DFT results

Within TM, Co substituting for Si (site 1 of 3) in open-framework Si (Si24) in Cmcm (1 in 60) is found to have a cell spin magnetic moment of 1 μ_B and a largest atomic spin magnetic moment of 0.727 μ_B. Within vdW-DF2, Se substituting for Mg (6-fold site) in Mg3Nb6O11 in P-3m1 (1 in 6) (remark: doubtful: the cell isn't fully relaxed) is found to have a cell spin magnetic moment of 1.995 μ_B and a largest atomic spin magnetic moment of 0.136 μ_B. Within vdW-DF2, a phosphorus-for-sulfur substitution (P_S) in FGaS in Pnnm, orthorhombic (1 in 8) is found to have a cell spin magnetic moment of 1 μ_B and a largest atomic spin magnetic moment of 0.729 μ_B. A bismuth-for-chromium substitution (Bi_Cr) in 2H-CrS2 (1 in 8) was studied in LDA, where its cell spin magnetic moment equals 0.943 μ_B and its largest atomic spin magnetic moment equals 0.340 μ_B. Within r²SCAN+rVV10, a lead-for-aluminum substitution (Pb_Al) in AlCd2LiSe4 in I-4, tetragonal (1 in 5) is found to have a cell spin magnetic moment of 1 μ_B and a largest atomic spin magnetic moment of 0.141 μ_B. A neutral vacant bismuth site (Va_Bi) in Bi2Sr3 in R-3c, rhombohedral (30-atom cell) was studied in PBEsol (remark: doubtful: the moment doesn't fit the electron count, so bands are partly filled on this k-mesh), where its cell spin magnetic moment equals 0.559 μ_B and its largest atomic spin magnetic moment equals 0.023 μ_B. A rhenium-for-cadmium substitution (Re_Cd) in CdP2Sn chalcopyrite (1 in 10) was studied in r²SCAN (remark: doubtful: the moment doesn't fit the electron count, so bands are partly filled on this k-mesh), where its cell spin magnetic moment equals 0.725 μ_B and its largest atomic spin magnetic moment equals 0.168 μ_B. Within PBEsol, Nb substituting for V in SrVO3 in P21/m (1 in 6) is found to have a cell spin magnetic moment of 6 μ_B and a largest atomic spin magnetic moment of 0.918 μ_B. A germanium-for-phosphorus substitution (Ge_P) in F2O6P2Ti in P-3, trigonal (1 in 6) was studied in r²SCAN+D3(BJ) (remark: doubtful: the moment doesn't fit the electron count, so bands are partly filled on this k-mesh), where its cell spin magnetic moment equals 0.778 μ_B and its largest atomic spin magnetic moment equals 0.049 μ_B. Within r²SCAN, an aluminum-for-iron substitution (Al_Fe) (site 1 of 2) in Cs7F15Fe4 in P2_1/c, monoclinic (1 in 8) is found to have a cell spin magnetic moment of 27 μ_B and a largest atomic spin magnetic moment of 3.521 μ_B. A neutral W vacancy in WMn2Si in P4/mmm (32-atom cell) was studied in r²SCAN (remark: doubtful: the moment doesn't fit the electron count, so bands are partly filled on this k-mesh), where its cell spin magnetic moment equals 6.963 μ_B and its largest atomic spin magnetic moment equals 1.367 μ_B. A neutral Se vacancy (site 5 of 7) in Hf2Zr2SSe7 in P3m1 (48-atom cell) was studied in TM (remark: doubtful: the moment doesn't fit the electron count, so bands are partly filled on this k-mesh), where its cell spin magnetic moment equals 1.129 μ_B and its largest atomic spin magnetic moment equals 0.154 μ_B. Within LDA, a neutral Al-on-La antisite in La3VAlS7 in P63 (24-atom cell) (remark: not the ground state; doubtful: the moment doesn't fit the electron count, so bands are partly filled on this k-mesh) is found to have a cell spin magnetic moment of 4.972 μ_B and a largest atomic spin magnetic moment of 2.358 μ_B. Within LDA, a carbon-for-oxygen substitution (C_O) (site 2 of 4) in CaGa4O7 in C2/c, monoclinic (3.57% C) is found to have a cell spin magnetic moment of 2 μ_B and a largest atomic spin magnetic moment of 1.373 μ_B. A neutral indium-on-phosphorus antisite (In_P) (site 2 of 5) in AlIn5P5Sb in P3m1, trigonal (48-atom cell) was studied in r²SCAN (remark: doubtful), where its cell spin magnetic moment equals 0.222 μ_B and its largest atomic spin magnetic moment equals 0.043 μ_B. A neutral Ag interstitial in ZnN6 in P1 (28-atom cell) was studied in LDA, where its cell spin magnetic moment equals 0.999 μ_B and its largest atomic spin magnetic moment equals 0.214 μ_B. Within vdW-DF, a titanium-for-tantalum substitution (Ti_Ta) in KLaNaO5Ta in P4/nmm, tetragonal (1 in 4) is found to have a cell spin magnetic moment of 1 μ_B and a largest atomic spin magnetic moment of 0.228 μ_B. Au substituting for Mg (site 2 of 3) in Mg3MoO6 in R3 (16.7% Au) was studied in PBEsol, where its cell spin magnetic moment equals 1 μ_B and its largest atomic spin magnetic moment equals 0.315 μ_B. Within PBEsol, a boron-for-silicon substitution (B_Si) in O2Si in Im-3m, cubic (1 in 8) is found to have a cell spin magnetic moment of 1 μ_B and a largest atomic spin magnetic moment of 0.134 μ_B. A molybdenum-for-vanadium substitution (Mo_V) in F3InV in Pm-3m, cubic (1 in 6) was studied in SOGGA (remark: doubtful), where its cell spin magnetic moment equals 0.292 μ_B and its largest atomic spin magnetic moment equals 2.599 μ_B. Within PBEsol+SOC, a neutral Mg vacancy (site 2 of 2) in MgS in Pmmn (72-atom cell) is found to have a cell spin magnetic moment of 1.997 μ_B, a largest atomic spin magnetic moment of 0.280 μ_B and a largest single-atom μ_orb (magnitude) of 0.007 μ_B. Within HSE06, Ti substituting for In in InAl2BN4 in P-42m (1 in 8) is found to have a cell spin magnetic moment of 1 μ_B and a largest atomic spin magnetic moment of 0.079 μ_B. Within LDA, a tellurium-for-bromine substitution (Te_Br) (site 3 of 6) in Br6GaRb in P1, triclinic (1 in 18) is found to have a cell spin magnetic moment of 1 μ_B and a largest atomic spin magnetic moment of 0.345 μ_B. A tantalum-for-tungsten substitution (Ta_W) (site 1 of 2) in Ca3O6W in R-3, rhombohedral (1 in 4) was studied in PBEsol, where its cell spin magnetic moment equals 1 μ_B and its largest atomic spin magnetic moment equals 0.083 μ_B.